Calculated properties

hexagonal ordered ScTe₀.₅S₀.₅ [P6₃/mmc, #194] by r²SCAN => ρ 4.93 g cm⁻³, ΔE vs. competing phases -26 meV atom⁻¹, cohesive energy 5.08 eV/atom, electronic DOS g(E_F) 0.31 per eV per atom
trigonal Ca₂PbS₃ [P-3m1, #164] by r2SCAN+rVV10 => ρ 4.42 g cm⁻³, ΔE vs. competing phases 13 meV atom⁻¹, cohesive energy 4.66 eV/atom
Rb2Pt [Pn-3m] by r2SCAN+rVV10 => ρ 3.50 g cm⁻³, ΔE vs. competing phases 506 meV atom⁻¹, cohesive energy 2.20 eV/atom
cubic Dy₂RhCu [Fm-3m, #225] by r²SCAN => ρ 10.18 g cm⁻³, ΔE vs. competing phases 27 meV atom⁻¹, electronic DOS g(E_F) 0.57 per eV per atom
CaTa2S4 [Pnnm] by r²SCAN => ρ 6.42 g cm⁻³, cohesive energy 5.83 eV/atom
hexagonal Ta₃B₈ [P6/mmm, #191] by r²SCAN => ρ 9.92 g cm⁻³, ΔE vs. competing phases 75 meV atom⁻¹, cohesive energy 7.26 eV/atom, electronic DOS g(E_F) 0.23 per eV per atom
cubic Pd₃Cu₁₂Si₄ [I-43d, #220] by r²SCAN => ρ 8.49 g cm⁻³, ΔE vs. competing phases 63 meV atom⁻¹, cohesive energy 4.24 eV/atom, electronic DOS g(E_F) 0.28 per eV per atom
tetragonal YCoC [P4₂/mmc, #131] by r²SCAN => ρ 5.79 g cm⁻³, ΔE vs. competing phases 32 meV atom⁻¹, cohesive energy 5.82 eV/atom, electronic DOS g(E_F) 0.46 per eV per atom
orthorhombic MgTa₂S₄ [Pnnm, #58] by r²SCAN => ρ 6.83 g cm⁻³, ΔE vs. competing phases -3 meV atom⁻¹, cohesive energy 5.55 eV/atom
tetragonal LiYAlVN₄ [I-4, #82] by r²SCAN => ρ 4.08 g cm⁻³, ΔE vs. competing phases 76 meV atom⁻¹, cohesive energy 5.47 eV/atom
monoclinic InSi₄P [C2, #5] by r²SCAN => ρ 3.05 g cm⁻³, ΔE vs. competing phases 290 meV atom⁻¹, cohesive energy 3.91 eV/atom
rhombohedral Y₂Zn₁₇ [R-3m, #166] by r²SCAN => ρ 7.29 g cm⁻³, ΔE vs. competing phases -11 meV atom⁻¹, cohesive energy 2.03 eV/atom, electronic DOS g(E_F) 0.21 per eV per atom
trigonal K₂C₆(CN) [P3m1, #156] by r²SCAN => ρ 1.92 g cm⁻³, ΔE vs. competing phases 46 meV atom⁻¹, cohesive energy 6.12 eV/atom, electronic DOS g(E_F) 0.19 per eV per atom
trigonal Na₂Sr₂N [P-3m1, #164] by r2SCAN+rVV10 => ρ 2.37 g cm⁻³, ΔE vs. competing phases 11 meV atom⁻¹, cohesive energy 2.61 eV/atom, electronic DOS g(E_F) 0.38 per eV per atom
orthorhombic HfSnSe₃ [Pnma, #62] by r2SCAN+rVV10 => ρ 6.61 g cm⁻³, ΔE vs. competing phases 1 meV atom⁻¹, cohesive energy 4.77 eV/atom
trigonal Cu₂SiC₂O₂F₆ [P-3, #147] by r2SCAN+U+rVV10 => ρ 2.45 g cm⁻³, ΔE vs. competing phases 152 meV atom⁻¹
tetragonal PbLuMn₂Te₈ [P4mm, #99] by GGA-PBEsol => ρ 7.01 g cm⁻³, ΔE vs. competing phases 114 meV atom⁻¹, electronic DOS g(E_F) 0.46 per eV per atom
Pa2CoB10 [Pbam] by r²SCAN => ρ 8.39 g cm⁻³, ΔE vs. competing phases -24 meV atom⁻¹, cohesive energy 6.64 eV/atom, electronic DOS g(E_F) 0.43 per eV per atom
CsRbHfWO3(BO3)2 [Pna21] by r²SCAN => ρ 5.99 g cm⁻³, ΔE vs. competing phases 72 meV atom⁻¹, cohesive energy 6.26 eV/atom
PtBi2 [P31m] by rev-vdW-DF2 => ρ 12.86 g cm⁻³, ΔE vs. competing phases 16 meV atom⁻¹, electronic DOS g(E_F) 0.33 per eV per atom; vs experimental value: PtBi2 (pyrite, Pa-3): density 13.526 g/cm³ (298 K)
Ca3InO4 [Fm-3m] by r²SCAN => ρ 4.39 g cm⁻³, cohesive energy 5.21 eV/atom
trigonal LiSiSe [P-3m1, #164] by r2SCAN+rVV10 => ρ 3.08 g cm⁻³, ΔE vs. competing phases 129 meV atom⁻¹, cohesive energy 3.79 eV/atom
monoclinic MgIrSbS₃ [P2₁, #4] by r2SCAN+rVV10 => ρ 6.37 g cm⁻³, ΔE vs. competing phases 222 meV atom⁻¹, cohesive energy 4.26 eV/atom
cubic V₂WRe [Fm-3m, #225] by r²SCAN => ρ 13.92 g cm⁻³, ΔE vs. competing phases 15 meV atom⁻¹, cohesive energy 6.51 eV/atom, electronic DOS g(E_F) 0.43 per eV per atom
NiCr2O7 [P63/m] by r2SCAN+U => ρ 2.93 g cm⁻³, ΔE vs. competing phases 11 meV atom⁻¹
hexagonal Hf₃Ti₂TaN₆ [P6₃/mmc, #194] by r²SCAN => ρ 11.48 g cm⁻³, ΔE vs. competing phases 91 meV atom⁻¹, cohesive energy 7.17 eV/atom, electronic DOS g(E_F) 0.29 per eV per atom
tetragonal YB₂C₂ [I4/mcm, #140] by r²SCAN => ρ 4.38 g cm⁻³, ΔE vs. competing phases 7 meV atom⁻¹, cohesive energy 6.86 eV/atom, electronic DOS g(E_F) 0.19 per eV per atom
Mn2GeN3 [Cmc21] by r²SCAN => ρ 5.33 g cm⁻³, ΔE vs. competing phases 97 meV atom⁻¹, cohesive energy 4.49 eV/atom, electronic DOS g(E_F) 0.08 per eV per atom
LiGa6Si [Imma] by r2SCAN+rVV10 => ρ 4.50 g cm⁻³, ΔE vs. competing phases 37 meV atom⁻¹, cohesive energy 3.17 eV/atom
tetragonal TcRuSi [I4mm, #107] by GGA-PBEsol => ρ 9.76 g cm⁻³, ΔE vs. competing phases 67 meV atom⁻¹, electronic DOS g(E_F) 0.71 per eV per atom
orthorhombic NiPt₃O₆ [Pbam, #55] by r2SCAN+U => ρ 11.03 g cm⁻³, ΔE vs. competing phases -24 meV atom⁻¹
rhombohedral Mg₂MnIrO₆ [R3, #146] by r²SCAN => ρ 6.54 g cm⁻³, ΔE vs. competing phases 103 meV atom⁻¹, cohesive energy 5.10 eV/atom, electronic DOS g(E_F) 0.18 per eV per atom